Calculated properties

At the binary-encounter-Bethe (BEB) theory on G0W0 levels//ωB97X-D3(BJ) level, gaseous InMe3(PMe3) (name: trimethyl(trimethylphosphine)indium) (remark: not checked against measurements) shows a rate coefficient for ionization by electron impact (Maxwell–Boltzmann distribution, k_BT_e = 2 eV) of 1.1e-15 m³/s, a rate coefficient for ionization by electron impact (Maxwell–Boltzmann distribution, k_BT_e = 3 eV) of 7.5e-15 m³/s, a rate coefficient for ionization by electron impact (Maxwell–Boltzmann distribution, k_BT_e = 5 eV) of 4.4e-14 m³/s and a rate coefficient for ionization by electron impact (Maxwell–Boltzmann distribution, k_BT_e = 10 eV) of 2.1e-13 m³/s.

According to LAK on r2SCAN geometries, an O atom (bonded to 3 Ga; to 4 Ga without the defect; 2.93 Å from the defect) at an O vacancy with one H 2.1 Å away (charge -1; as H on metal; the missing O was bonded to 3 Ga; the metals nearest to the vacant site are Ga at 1.5 Å, Ga at 1.7 Å, Ga at 2.5 Å, Ga at 3.5 Å and Zn at 3.5 Å) in amorphous GaZnO_x (Ga/Zn = 5/1) (remark: such values missed their lab check; a learned potential made the glass; metals trap two of the electrons) has a nuclear quadrupole coupling constant C_Q of ¹⁷O of 3.73 MHz.

At the rev-vdW-DF2 level, atomic C on the Ni-terminated δ-Ni2Si(100) surface (axes b < a < c, 1.9 C atoms/nm², most stable site) shows a lowest of the three C normal-mode frequencies in a rigid host of 303 cm⁻¹, a middle of the three vibrational frequencies of C (host atoms fixed) of 445 cm⁻¹ and a highest of the three vibrational frequencies of C (host atoms fixed) of 732 cm⁻¹.

At the HSE06 ΔSCF level, an O atom (bonded to 3 Hf at 2.05 to 2.14 Å; 0.4 Å from the defect's centre; 3.2 Å into the monoclinic HfO2 from the interface) at an O vacancy (charge +2; 3.5 Å into the monoclinic HfO2 from the interface) in a stack of monoclinic HfO2(001) slab supported on non-crystalline SiO2 (remark: atoms' shifts narrowly missed their lab check; one small model of the interface; atoms move off their sites; the defect has rebonded away from its first site) shows an O 1s BE shift vs. the mean BE inside defect-free m-HfO2 of 0.74 eV.

At the ωB97X-D3(BJ) level, the MoO2(CH3)Br···In(CH3)2Br product complex formed by gas-phase ligand exchange between MoO2Br2 and In(CH3)3 (singlet) shows an In–Br distance (bond formed in the reaction) of 2.64 Å and a MBO(In–Br) for the bond formed during the reaction of 0.46.

According to HSE06, free-standing 1T-HfSe2 ML with CH in place of one Se atom (remark: depends on the cell's size; a lower bound, as the guest's own compounds aren't counted; not checked against measurements) has an E_form (neutral), Hf-rich, C from graphite and H from H2(g) of 0.90 eV and an E_form (neutral), Se-rich, C from graphite and H from H2(g) of 3.23 eV.

According to r2SCAN+rVV10, Ti(OiPr)4 adsorbed on bare Si0.5Ge0.5(100), with buckled dimers (p(2×2)) (coverage 0.41 per nm², intact) (remark: one random arrangement of the alloy; some Bader basins are ill defined) has a Q_Bader(adsorbate), net of -0.42 e.

According to PBEsol, the band of the antisymmetric C-H stretch of CH3 bonded to O (6 modes per cell) at the reacting site after the step Si-H* + Hf(OMe)4 → Si-Hf(OMe)3* + MeOH on H-saturated Si(100)-2×1 (two H per dimer, one on each Si) (1.2 nm² cell) (remark: not checked against measurements; the product may have lower forms) has an integrated IR absorption intensity per cell, polarised along the surface normal of 45 km/mol.

According to HSE06 on r2SCAN geometries, an additional molybdenum atom in the amorphous Ga2O3 matrix (Fermi level at mid-gap) (remark: not checked against measurements; a learned potential made the glass; a higher charge may be more stable; charge or spin leaves the guest in some cells; an electronic state is unsure; this method may prefer other sites) has a ground-state charge state of 5 e.

According to LAK with a full core hole on r2SCAN geometries, an O atom (neighbours Ga at 1.84 Å (which has 4 O), Zn at 1.84 Å (3 O), Ga at 1.87 Å (4 O); 3.2 Å from the defect) at an O vacancy (charge +2; the missing O was bonded to 2 Ga and 1 Zn; nearest metals Ga at 1.8 Å, Zn at 1.9 Å, Ga at 2.7 Å, In at 3.1 Å and Zn at 3.1 Å) in amorphous InGaZnO_x (In/Ga/Zn molar ratio 1/3/6) (1 eV broadening, energy scale calibrated to ZnO's measured peak) (remark: not checked against measurements; a learned potential made the glass) has an oxygen K-edge photoabsorption cross section at peak 1 of 3 of 0.95 Mb, a σ_peak (O K-edge, 2nd of 3 peaks) of 0.91 Mb and an O K-edge XANES peak cross-section (peak 3 of 3) of 0.49 Mb.

According to r2SCAN, an additional molybdenum atom in the amorphous MgAl2O4 matrix (charge +3, Fermi level at mid-gap, mean over cells' lowest sites) (remark: not checked against measurements; a learned potential made the glass) has a solution energy relative to bulk Mo of 3.04 eV and an E_sol (ref. free Mo atom) of -2.58 eV.

According to r2SCAN, an O atom (bonded to 2 In and 1 Zn; to 2 In and 2 Zn without the defect; 3.03 Å from the defect) at interstitial H (charge -1; as a hydroxyl; nearest metals Zn at 2.4 Å, Zn at 2.7 Å, Zn at 2.7 Å, In at 2.8 Å and In at 2.9 Å) in amorphous InZnO_x (In/Zn = 2/1) (remark: not checked against measurements; a learned potential made the glass; it may ionize in a larger cell; metals trap two of the electrons, and in HSE06 such forms are almost never as stable as charge +1; includes a lasting rearrangement of the glass; without the cell's charged background, about 0.2 eV higher per unit of positive charge; with the core hole its sign may differ) has an initial-state O 1s binding energy relative to the average for oxygen in the defect-free film of -0.66 eV and an initial-state chemical shift of the O 1s XPS binding energy from the same atom's defect-free value of -0.83 eV.